| crystal | system | theory | remark | result |
|---|---|---|---|---|
| rock-salt TiN | As<sub>N</sub>–V<sub>N</sub>, in the lowest form on its migration path | r2SCAN | a rival form or path lies close; not checked against measurements | relaxation volume 14.6 Å³ |
| theta-Al<sub>2</sub>O<sub>3</sub> | Ge<sub>i</sub> center, in the lowest form on its migration path | r2SCAN | not checked against measurements | relaxation volume (charge 0) 21.6 Å³ |
| 4H-SiC | O<sub>i</sub> center, in the lowest form on its migration path | PBEsol | a rival form or path lies close; not checked against measurements | relaxation volume (charge 0) 9.8 Å³ |
| tetragonal rutile SnO<sub>2</sub> | O<sub>i</sub> center, in its lowest form at each charge | DD-r2SCAN | not checked against measurements | relaxation volume (charge +1, Fermi level at the valence band top) 8.2 Å³; relaxation volume (charge +1, Fermi level at the conduction band bottom) 16.8 Å³ |